Computed values

* In2Cd3Pt3 (Pmm2, no. 25): GGA-PBEsol mass per unit volume 13.31 g cm⁻³, average nearest-neighbor distance ⟨dNN⟩ 2.851 Å, unit-cell edge length a 4.535 Å, b 5.894 Å, unit cell dimension c 5.378 Å, average distance from the In site to the atoms in its nearest-neighbour shell 2.891 Å
* TiWSTe3 (P-3m1, no. 164): rev-vdW-DF2 mass per unit volume 7.350 g cm⁻³, average nearest-neighbor distance ⟨dNN⟩ 2.643 Å, unit-cell edge length a 3.533 Å, unit cell dimension c 27.03 Å, average nearest-neighbor distance at the 6-coordinate Ti site 2.619 Å
* SnHgSeTe (P-6m2, no. 187): r2SCAN+rVV10 mass per unit volume 6.768 g cm⁻³, average nearest-neighbor distance ⟨dNN⟩ 2.755 Å, unit-cell edge length a 3.759 Å, unit cell dimension c 21.08 Å, average nearest-neighbor distance at the 3-coordinate Hg site 2.876 Å
* CdSnO2 (P4mm, no. 99), at a pressure of 3 GPa: PBE+D3(BJ) mass per unit volume 6.966 g cm⁻³, average nearest-neighbor distance ⟨dNN⟩ 2.206 Å
* InAlSb2 (P3m1): GGA-PBE mass per unit volume 4.818 g cm⁻³, average nearest-neighbor distance ⟨dNN⟩ 2.744 Å, unit-cell edge length a 4.530 Å, unit cell dimension c 7.472 Å, average nearest-neighbor distance at the 4-coordinate Al site 2.736 Å
* CoAg2Al (R-3m): GGA-PBEsol mass per unit volume 8.429 g cm⁻³, average nearest-neighbor distance ⟨dNN⟩ 2.723 Å, unit-cell edge length a 2.775 Å, unit cell dimension c 26.72 Å, average nearest-neighbor distance at the 12-coordinate Ag site 2.760 Å
* CsCl-type LiMg: GGA-PBEsol mass per unit volume 1.300 g cm⁻³, average nearest-neighbor distance ⟨dNN⟩ 2.959 Å, unit-cell edge length a 3.417 Å, average nearest-neighbor distance at the 8-coordinate Li site 2.959 Å
* NiCo2Fe (P3m1, no. 156): GGA-PBE mass per unit volume 8.725 g cm⁻³, average nearest-neighbor distance ⟨dNN⟩ 2.470 Å, unit-cell edge length a 2.496 Å, unit cell dimension c 8.199 Å, average nearest-neighbor distance at the 12-coordinate Fe site 2.517 Å
* NiOsCl6 (C2): PBE+D3(BJ) mass per unit volume 4.339 g cm⁻³, average nearest-neighbor distance ⟨dNN⟩ 2.339 Å, unit-cell edge length a 6.007 Å, b 10.40 Å, unit cell dimension c 5.988 Å, β angle of the conventional unit cell 109.2 degrees
* PdPtGeSi (P2_1/m, no. 11): GGA-PBE mass per unit volume 10.42 g cm⁻³, average nearest-neighbor distance ⟨dNN⟩ 2.470 Å, unit-cell edge length a 5.705 Å, b 3.632 Å, unit cell dimension c 6.188 Å, β angle of the conventional unit cell 90.05 degrees
* GeMgSeTe (P4/mmm, no. 123): GGA-PBEsol mass per unit volume 5.402 g cm⁻³, average nearest-neighbor distance ⟨dNN⟩ 2.836 Å, unit-cell edge length a 4.056 Å, unit cell dimension c 5.673 Å, average nearest-neighbor distance at the 6-coordinate Ge site 2.857 Å
* antimony (Cmmm, no. 65): r²SCAN mass per unit volume 6.870 g cm⁻³, average nearest-neighbor distance ⟨dNN⟩ 3.086 Å, unit-cell edge length a 4.355 Å, b 4.380 Å, unit cell dimension c 3.086 Å, minimum distance from Sb to any other atom 3.086 Å [expt.: Sb (metallic, hexagonal, R-3m): density = 6.684 g/cm³]
* SnHfO4 (C2/m, no. 12): GGA-PBE mass per unit volume 7.000 g cm⁻³, average nearest-neighbor distance ⟨dNN⟩ 2.071 Å, unit-cell edge length a 11.32 Å, b 4.037 Å, unit cell dimension c 8.036 Å, β angle of the conventional unit cell 111.1 degrees
* Ti2PbSiO8 (P3m1, no. 156): GGA-PBEsol mass per unit volume 2.624 g cm⁻³, average nearest-neighbor distance ⟨dNN⟩ 1.740 Å, unit-cell edge length a 5.885 Å, unit cell dimension c 9.683 Å, average nearest-neighbor distance at the 4-coordinate Ti site 1.802 Å
* Ta2S5 (Pmmn): GGA-PBEsol mass per unit volume 4.646 g cm⁻³, average nearest-neighbor distance ⟨dNN⟩ 2.256 Å, unit-cell edge length a 4.573 Å, b 14.57 Å, unit cell dimension c 5.601 Å, average distance from the S site to the atoms in its nearest-neighbour shell 2.552 Å
* IrRu (R-3m, no. 166): GGA-PBE mass per unit volume 17.29 g cm⁻³, average nearest-neighbor distance ⟨dNN⟩ 2.710 Å, unit-cell edge length a 2.710 Å, unit cell dimension c 13.29 Å, minimum distance from Ru to any other atom 2.710 Å
* Cu3Co3FeNb (P-4m2, no. 115): GGA-PBEsol mass per unit volume 9.296 g cm⁻³, average nearest-neighbor distance ⟨dNN⟩ 2.496 Å, unit-cell edge length a 3.578 Å, unit cell dimension c 7.201 Å, average nearest-neighbor distance at the 12-coordinate Nb site 2.570 Å
* HfGeO4 (Cmmm): GGA-PBE mass per unit volume 7.779 g cm⁻³, average nearest-neighbor distance ⟨dNN⟩ 1.952 Å, unit-cell edge length a 6.549 Å, b 6.692 Å, unit cell dimension c 3.070 Å, average nearest-neighbor distance at the 6-coordinate Hf site 2.076 Å
* Ga2AlAs3 (I-4m2): GGA-PBEsol mass per unit volume 4.755 g cm⁻³, average nearest-neighbor distance ⟨dNN⟩ 2.454 Å, unit-cell edge length a 4.014 Å, unit cell dimension c 16.96 Å, average nearest-neighbor distance at the 4-coordinate As site 2.455 Å
* SbTe (Fm-3m), started as rocksalt: PBE+D3(BJ) mass per unit volume 6.828 g cm⁻³, average nearest-neighbor distance ⟨dNN⟩ 3.118 Å, unit-cell edge length a 6.237 Å, minimum distance from Sb to any other atom 3.118 Å
* Mg3CdZn2S6 (Pm): r²SCAN mass per unit volume 3.198 g cm⁻³, average nearest-neighbor distance ⟨dNN⟩ 2.395 Å, unit-cell edge length a 6.849 Å, b 3.960 Å, unit cell dimension c 9.736 Å, β angle of the conventional unit cell 90.06 degrees
* Zn4SSe2Te (Aem2, no. 39): GGA-PBE mass per unit volume 4.990 g cm⁻³, average nearest-neighbor distance ⟨dNN⟩ 2.456 Å, unit-cell edge length a 8.182 Å, b 8.173 Å, unit cell dimension c 11.53 Å
* ordered AlAs0.5Sb0.5 (P-4m2, no. 115): GGA-PBEsol mass per unit volume 4.014 g cm⁻³, average nearest-neighbor distance ⟨dNN⟩ 2.533 Å, unit-cell edge length a 4.187 Å, unit cell dimension c 5.913 Å, average nearest-neighbor distance at the 4-coordinate Al site 2.565 Å
* CSi2 (Imm2): GGA-PBEsol mass per unit volume 2.941 g cm⁻³, average nearest-neighbor distance ⟨dNN⟩ 1.976 Å, unit-cell edge length a 3.188 Å, b 10.09 Å, unit cell dimension c 4.788 Å, average nearest-neighbor distance at the 4-coordinate C site 1.921 Å
* Ta2LaLiO6 (P4/mmm, no. 123): GGA-PBEsol mass per unit volume 7.889 g cm⁻³, average nearest-neighbor distance ⟨dNN⟩ 2.149 Å, unit-cell edge length a 3.996 Å, unit cell dimension c 7.959 Å, average nearest-neighbor distance at the 12-coordinate Li site 2.871 Å
* FePd3 (P4/mmm, no. 123): GGA-PBE (remark: not the ground state) mass per unit volume 10.59 g cm⁻³, average nearest-neighbor distance ⟨dNN⟩ 2.745 Å, unit-cell edge length a 3.902 Å, unit cell dimension c 3.863 Å, average nearest-neighbor distance at the 12-coordinate Pd site 2.750 Å
* WV2ReS8 (Pmm2): r2SCAN+D3(BJ) mass per unit volume 5.839 g cm⁻³, average nearest-neighbor distance ⟨dNN⟩ 2.349 Å, unit-cell edge length a 3.139 Å, b 12.10 Å, unit cell dimension c 5.455 Å, average nearest-neighbor distance at the 6-coordinate V site 2.344 Å
* Sr5W5Si6 (Cm): GGA-PBEsol mass per unit volume 6.870 g cm⁻³, average nearest-neighbor distance ⟨dNN⟩ 2.629 Å, unit-cell edge length a 10.62 Å, b 13.10 Å, unit cell dimension c 7.360 Å, β angle of the conventional unit cell 133.9 degrees
* SnTlZn3Pt3 (Amm2, no. 38): GGA-PBE mass per unit volume 12.90 g cm⁻³, average nearest-neighbor distance ⟨dNN⟩ 2.618 Å, unit-cell edge length a 4.459 Å, b 7.047 Å, unit cell dimension c 9.047 Å, average nearest-neighbor distance at the 10-coordinate Tl site 2.894 Å
* CsSbI4 (Cmmm, no. 65): r²SCAN mass per unit volume 3.850 g cm⁻³, average nearest-neighbor distance ⟨dNN⟩ 3.146 Å, unit-cell edge length a 11.87 Å, b 12.03 Å, unit cell dimension c 4.605 Å, average nearest-neighbor distance at the 6-coordinate Sb site 3.056 Å
* BiAl2Se4 (P4/nnc, no. 126): r²SCAN mass per unit volume 4.914 g cm⁻³, average nearest-neighbor distance ⟨dNN⟩ 2.484 Å, unit-cell edge length a 7.914 Å, unit cell dimension c 12.49 Å, average nearest-neighbor distance at the 4-coordinate Al site 2.404 Å
* Pt3Ag3Si2 (Pmmm, no. 47): GGA-PBEsol mass per unit volume 13.26 g cm⁻³, average nearest-neighbor distance ⟨dNN⟩ 2.677 Å, unit-cell edge length a 3.886 Å, b 4.072 Å, unit cell dimension c 7.635 Å, average nearest-neighbor distance at the 12-coordinate Ag site 2.788 Å